Simulation summary

formula  case  functional  ²⁷Al quadrupolar coupling constant [MHz]  N↑ − N↓ in the atom's Voronoi cell [electrons]
2H-aluminium nitride  Sr_Al center, charge +1, spin 1, about Cs symmetry, nucleus: Al with 4 N at 1.87 to 1.90 Å, 4.51 Å from the atom with the most spin, mean of 2 alike  DD-PBE0 on HSE06 geometries  -2.68  0.005